Computed values

At the r2SCAN+rVV10 level, Ge2Ga2O5 in P-3m1 shows an electron effective mass m* of 0.83 mₑ.
At the PET-OMat-S (machine-learned potential) level, A15 V3Ga (+1% biaxial strain in the (001) plane) shows an atomic volume of 14 Å3/atom.
According to SCAN, NbNiSi2 in Pmm2 has a near-Fermi-level density of states (DOS, window half-width ≈ 0.4 eV) of 0.407 states/eV per atom.
According to rev-vdW-DF2, PbTiO2S in Pmm2 has a calculated energy gap of 0.7 eV.
At the DFT (PBEsol) level, hexagonal ZnTe in P63mc (-2% uniaxial strain along [0001]) (remark: doubtful) shows an average strain perpendicular to the loading direction of 0.481 %.
At the DFT (PBE) level, Pb2TiSnO6 in P4/mmm (at 10 GPa) shows an atomic volume of 13 Å3/atom.
At the r2SCAN+rVV10 level, Ga2AlSbAs2 in Pm shows an electron effective mass m* of 0.08 mₑ.
At the PBE+U level, EuNi2PbSn3 in Pnma shows a magnetization M of 1.0 μ_B/atom.
At the DFT-LDA level, CoVSe4 in Cmmm shows a near-Fermi-level density of states (DOS, window half-width ≈ 0.2 eV) of 0.801 states/eV per atom.
At the vdW-DF level, Ba2PbTiO6 in P4/mmm (at 8 GPa) shows a reciprocal of the direction-averaged inverse hole effective mass of 1.367 mₑ.
At the r2SCAN meta-GGA level, Ni3In2PBr in R3m (+2% biaxial strain in the (0001) plane) shows a near-Fermi-level density of states (DOS, window half-width ≈ 0.2 eV) of 0.411 states/eV per atom.
According to PBE+D3(BJ), Hf2VSnSe8 in P-3m1 (+1.5% shear strain between [11-20] and [1-100]) has a near-Fermi-level density of states (DOS, window half-width ≈ 0.4 eV) of 0.310 states/eV per atom, a spin polarization ratio near the Fermi energy of 57.80 %, a maximum atom-resolved spin moment of 1.354 μB, a strain energy of 0.592 meV/atom and a shear stress τ of 0.576 GPa.